First-principles data

Ag2TiCl6 [R-3] was studied in DSH, where its calculated band gap E_g equals 3.96 eV.

Within DFT (LDA), BaSrMg4 [Imm2] is found to have a calculated band gap E_g of 0.00 eV.

HgAlSBr [Cm] was studied in hybrid DFT (HSE06), where its calculated band gap E_g equals 2.27 eV.

Within DFT-PBEsol, Cs3RbAg2Bi2 [Pm] is found to have a calculated band gap E_g of 0.85 eV.

Within DFT (r2SCAN), Mg2SnPbS2Se2 [Cm] is found to have a calculated band gap E_g of 1.31 eV.

Within DFT-PBEsol, YSi2TaS8 [I-4m2] is found to have a calculated band gap E_g of 0.91 eV.

Within WC, K2CaH3F [Immm] (-1% biaxial strain parallel to (001)) is found to have a calculated band gap E_g of 3.16 eV.

Within hybrid DFT (HSE06), CdCN2 [R-3m] is found to have a calculated band gap E_g of 3.65 eV.

GaBNAs [Pmc2_1] (same cell size and shape as GaBNP) was studied in r²SCAN+SOC, where its calculated band gap E_g equals 0.36 eV.

Within DFT (r2SCAN), In2B4As3Bi3 [P3m1] is found to have a calculated band gap E_g of 0.00 eV.

Within HSE06+D3(BJ), LaHBr2 [P63/mmc] is found to have a calculated band gap E_g of 4.85 eV.

N2O [Pnma] was studied in evGW0@PBEsol, where its calculated band gap E_g equals 11.30 eV.

Within DFT (r2SCAN), HfMoCN [Pmn2_1] is found to have a calculated band gap E_g of 0.00 eV.

LiCd2InSe4 [I-42m] was studied in N12, where its calculated band gap E_g equals 1.22 eV.

MnOsAl [P4/nmm] ([100] axis strained by +2%, remaining dimensions unchanged) was studied in hybrid DFT (HSE06), where its calculated band gap E_g equals 0.00 eV.

MgZnI3Br [P1] was studied in SCAN0, where its calculated band gap E_g equals 5.17 eV.

Within AM05, In2Ga3BSb6 [Pmm2] is found to have a calculated band gap E_g of 0.00 eV.

Within rev-vdW-DF2, HfC2 [P6/mmm] is found to have a calculated band gap E_g of 0.00 eV.

Within hybrid DFT (HSE06), L21 MnCo2Si (+4.5% biaxial strain parallel to (110)) is found to have a calculated band gap E_g of 0.00 eV. As measured, unstrained MnCo2Si (full-Heusler, Fm-3m) has a band gap of 0 eV (metallic, no gap).

Within r²SCAN+D3(BJ), SbO2F [Cc] is found to have a calculated band gap E_g of 2.26 eV.

Within hybrid DFT (HSE06), AlBAs2 [P-4m2] (-3% biaxial strain parallel to (100)) is found to have a calculated band gap E_g of 0.74 eV.

Within DFT (r2SCAN), Ru3Zn2Ge [P2/m] is found to have a calculated band gap E_g of 0.00 eV.

Within hybrid DFT (HSE06), Zr4TiIn [P4/mmm] is found to have a calculated band gap E_g of 0.00 eV.

Within DFT (r2SCAN), FeSi2 [P42/mnm] is found to have a calculated band gap E_g of 0.58 eV. Experiment gives FeSi2 (β, Cmce) a band gap of 0.85 eV (direct, approximate).